DFT results

With PBEsol, we obtain for CdZn3Te4 in P-43m a V/N of 29.5 Å3/atom.

Calculations on AuAl3 in Pm-3m with MACE-MPA-0 (machine-learned potential) yield a V/N of 16.2 Å3/atom.